DFT results

* titanium silicon carbide MAX phase: anisotropic Eliashberg theory in r²SCAN superconducting temperature by anisotropic Eliashberg theory in r2SCAN, with any correction for spin-orbit coupling 0.7 K
* ZrNb2C3 in P-3m1, spin-orbit: if heavy: anisotropic Eliashberg theory in r²SCAN superconducting temperature by anisotropic Eliashberg theory in r2SCAN, with any correction for spin-orbit coupling 8.1 K
* Sc4BS3 in Cmmm: anisotropic Eliashberg theory in r²SCAN superconducting temperature by anisotropic Eliashberg theory in r2SCAN, with any correction for spin-orbit coupling 0.0 K
* α-diniobium carbide in Pnma: anisotropic Eliashberg theory in r²SCAN superconducting temperature by anisotropic Eliashberg theory in r2SCAN, with any correction for spin-orbit coupling 0.0 K
* Ti3GeO in Cmcm: anisotropic Eliashberg theory in r²SCAN superconducting temperature by anisotropic Eliashberg theory in r2SCAN, with any correction for spin-orbit coupling 1.0 K
* pentamagnesium digallide in Ibam: anisotropic Eliashberg theory in r²SCAN superconducting temperature by anisotropic Eliashberg theory in r2SCAN, with any correction for spin-orbit coupling 0.3 K
* LaRu2Al2B in P4/mmm: anisotropic Eliashberg theory in r²SCAN superconducting temperature by anisotropic Eliashberg theory in r2SCAN, with any correction for spin-orbit coupling 0.0 K
* barium monosilicide in Cmcm: anisotropic Eliashberg theory in r²SCAN superconducting temperature by anisotropic Eliashberg theory in r2SCAN, with any correction for spin-orbit coupling 0.0 K
* Sc4ZrN5 in I4/mmm: anisotropic Eliashberg theory in r²SCAN superconducting temperature by anisotropic Eliashberg theory in r2SCAN, with any correction for spin-orbit coupling 2.0 K
* Sc2CoAl4Si2 in I4/mmm: anisotropic Eliashberg theory in r²SCAN superconducting temperature by anisotropic Eliashberg theory in r2SCAN, with any correction for spin-orbit coupling 0.0 K
* La2Ga2Se in R-3m: anisotropic Eliashberg theory in r²SCAN superconducting temperature by anisotropic Eliashberg theory in r2SCAN, with any correction for spin-orbit coupling 0.0 K
* Er3Ni2Ga4 in P-6: anisotropic Eliashberg theory in r²SCAN superconducting temperature by anisotropic Eliashberg theory in r2SCAN, with any correction for spin-orbit coupling 0.4 K
* Li4BaPd2 in P42/mnm: anisotropic Eliashberg theory in r²SCAN superconducting temperature by anisotropic Eliashberg theory in r2SCAN, with any correction for spin-orbit coupling 0.0 K
* Ru2GeP in P21/c: anisotropic Eliashberg theory in r²SCAN superconducting temperature by anisotropic Eliashberg theory in r2SCAN, with any correction for spin-orbit coupling 0.0 K
* LiMg6 in R-3: anisotropic Eliashberg theory in r²SCAN superconducting temperature by anisotropic Eliashberg theory in r2SCAN, with any correction for spin-orbit coupling 0.0 K
* Zr3NbC4 in R-3m: anisotropic Eliashberg theory in r²SCAN superconducting temperature by anisotropic Eliashberg theory in r2SCAN, with any correction for spin-orbit coupling 5.2 K
* Sc3Zn3N in Fd-3m: anisotropic Eliashberg theory in r²SCAN superconducting temperature by anisotropic Eliashberg theory in r2SCAN, with any correction for spin-orbit coupling 0.1 K
* YMg2In3 in Cmmm: anisotropic Eliashberg theory in r²SCAN superconducting temperature by anisotropic Eliashberg theory in r2SCAN, with any correction for spin-orbit coupling 0.0 K
* Ga3S4 in Fd-3m: anisotropic Eliashberg theory in r²SCAN superconducting temperature by anisotropic Eliashberg theory in r2SCAN, with any correction for spin-orbit coupling 1.7 K
* Sc3As2S in Immm: anisotropic Eliashberg theory in r²SCAN superconducting temperature by anisotropic Eliashberg theory in r2SCAN, with any correction for spin-orbit coupling 0.0 K
* Sc2NiGaGe5 in Amm2: anisotropic Eliashberg theory in r²SCAN superconducting temperature by anisotropic Eliashberg theory in r2SCAN, with any correction for spin-orbit coupling 1.1 K
* Ca5Cu2 in C2/c: anisotropic Eliashberg theory in r²SCAN superconducting temperature by anisotropic Eliashberg theory in r2SCAN, with any correction for spin-orbit coupling 0.0 K
* ScZr3O in Pm-3m: anisotropic Eliashberg theory in r²SCAN superconducting temperature by anisotropic Eliashberg theory in r2SCAN, with any correction for spin-orbit coupling 8.1 K
* BaMg5In2 in Immm, spin-orbit: if heavy: anisotropic Eliashberg theory in r²SCAN superconducting temperature by anisotropic Eliashberg theory in r2SCAN, with any correction for spin-orbit coupling 0.0 K
* MnP-type palladium monogermanide in Pnma: anisotropic Eliashberg theory in r²SCAN superconducting temperature by anisotropic Eliashberg theory in r2SCAN, with any correction for spin-orbit coupling 0.0 K
* Mo3Al2Si4 in C222, spin-orbit: if heavy: anisotropic Eliashberg theory in r²SCAN superconducting temperature by anisotropic Eliashberg theory in r2SCAN, with any correction for spin-orbit coupling 0.6 K
* Nb4N5 in I4/m: anisotropic Eliashberg theory in r²SCAN superconducting temperature by anisotropic Eliashberg theory in r2SCAN, with any correction for spin-orbit coupling 16.7 K
* ZrNb5C4 in C2/m: anisotropic Eliashberg theory in r²SCAN superconducting temperature by anisotropic Eliashberg theory in r2SCAN, with any correction for spin-orbit coupling 1.0 K
* Pd7Ga in Fm-3m: anisotropic Eliashberg theory in r²SCAN superconducting temperature by anisotropic Eliashberg theory in r2SCAN, with any correction for spin-orbit coupling 0.1 K
* Pd5Ge in C2/m: anisotropic Eliashberg theory in r²SCAN superconducting temperature by anisotropic Eliashberg theory in r2SCAN, with any correction for spin-orbit coupling 0.0 K
* Ni2Zn3Ge in Fd-3m: anisotropic Eliashberg theory in r²SCAN superconducting temperature by anisotropic Eliashberg theory in r2SCAN, with any correction for spin-orbit coupling 0.0 K
* ScNiH4 in Cmc21: anisotropic Eliashberg theory in r²SCAN superconducting temperature by anisotropic Eliashberg theory in r2SCAN, with any correction for spin-orbit coupling 0.3 K